We ran r2SCAN+U on BaMn$_3$O$_{38}$Ti$_{18}$ (space group P$\bar{1}$) and found that its formation energy is -3.2 eV/atom. When Br$_4$SbTl (space group C2/c) is calculated with r2SCAN+rVV10, the formation energy is -0.8 eV/atom. When Sc2Ni17 (space group R-3m) is calculated with r²SCAN, the formation energy is -0.1 eV/atom. We ran r2SCAN+rVV10 on C$_3$H$_6$BiN$_9$O (space group P2$_1$/c) and found that its formation energy is 0.1 eV/atom. We ran r²SCAN on GaPd$_3$Sc$_2$ (space group P$\bar{3}$m1) and found that its formation energy is -0.9 eV/atom. We ran r²SCAN on CuMg$_3$PtY$_3$Zn (space group P$\bar{6}$) and found that its formation energy is -0.5 eV/atom. We ran r²SCAN on EuGe$_4$LuN$_7$ (space group P6$_3$mc) and found that its formation energy is -0.7 eV/atom. When GeMgMnO$_4$ (space group Imma) is calculated with r2SCAN+U, the formation energy is -2.2 eV/atom. We ran r²SCAN on Ga$_2$Ge$_3$Y$_3$ (space group I4cm) and found that its formation energy is -0.8 eV/atom. When YNiCu2Zn (space group Imm2) is calculated with r²SCAN, the formation energy is -0.2 eV/atom. We ran r²SCAN on YTa2Ga2 (space group I4/mmm) and found that its formation energy is -0.4 eV/atom. We ran r²SCAN on Cu$_3$NaTe$_2$ (space group R$\bar{3}$m) and found that its formation energy is -0.3 eV/atom.